Calculated properties

formula; space group; case; theory; remark; result
hafnium mononitride (HfN); Fm-3m; diffusion of interstitial Al; DFT-r2SCAN; -; "Bader charge of Al (at the transition state) 1.78 e; magnetic moment of Al (at the transition state) 0.0 μB; relaxation volume (at the transition state) 22.3 Å³; shortest Al-N distance (at the transition state) 1.82 Å; shortest Al-Hf distance (at the transition state) 2.24 Å"
gas-phase dissociative electron attachment e⁻ + SiMe2(OMe) → SiMe(OMe)⁻ + CH3; -; -; B2GP-PLYP-D3(BJ)//ωB97X-D3(BJ); not checked against measurements; thermochemical threshold energy at 0 K 2.12 eV
an adlayer of atomic Si on Si-terminated Mo5Si3(110); -; 1.01 nm² cell; rev-vdW-DF2; -; "work function (17.9 per nm²) 4.39 eV; mean Bader charge per adsorbate (17.9 per nm²) 0.00 e"
a-WO3 surface (4.1 OH nm⁻²) representing the native oxide of tungsten; -; "reaction O-[C3H9Si]* + Ru(EtCp)2 → O-Ru(EtCp)* + [C3H9Si]EtCp (Ru(EtCp)2 = bis(ethylcyclopentadienyl)ruthenium) at a full inhibitor layer of (dimethylamino)trimethylsilane (bound by SiMe3(NMe2) + H* → SiC3H9* + C2H7N; 2.7 per nm²), less one molecule per cell,, 1.46 nm² cell, gas at 10 Pa"; transition-state theory on r2SCAN+rVV10; "not checked against measurements; from a constrained structure, not a true saddle; one patch of a glass that a learned potential made; the final products' energy is unknown; with estimated vibrations"; "log10 of the net rate per site in s⁻¹, ignoring competing reactions (150 °C) -60.5; log10 of the net rate per site in s⁻¹, ignoring competing reactions (250 °C) -49.2; log10 of the net rate per site in s⁻¹, ignoring competing reactions (350 °C) -41.5"
gas-phase dissociative ionization e⁻ + SeMe(SiH3) → Se(SiH3) + CH3⁺ + 2 e⁻; -; -; PBE0-D3(BJ)//ωB97X-D3(BJ); not checked against measurements; thermochemical threshold energy at 0 K 12.62 eV
Al_Sn in free-standing monolayer 1T-SnSe2; -; -; r2SCAN+rVV10 + SOC; "a carrier spreads over the cell; one charge is never the lowest in HSE06 (negative U); such values missed their lab check"; "transition level above valence band (+1/0) 0.33 eV; transition level below conduction band (+1/0) 0.75 eV; transition level relative to the vacuum level (+1/0) -5.96 eV; transition level above valence band (0/-1) 0.31 eV; transition level below conduction band (0/-1) 0.76 eV; transition level relative to the vacuum level (0/-1) -5.98 eV"
antipolar orthorhombic (Pbca) ZrO2 doped with 3.12 cat.% Ge; -; stress-free, one quasi-random Zr31GeO64 cell; HSE06 on r2SCAN+rVV10 geometries; not checked against measurements; energy relative to the polar Pca21 phase 10.8 meV per formula unit
reaction H2* → 2 H* on Ru(0001) precovered with 1.9 dmbd per nm²; -; 1.59 nm² cell, dmbd: 2,3-dimethylbutadiene; rev-vdW-DF2; "this method missed its lab check on clean surfaces' barriers; an adsorbed state may be short-lived"; activation barrier from the adsorbed reactant 0.00 eV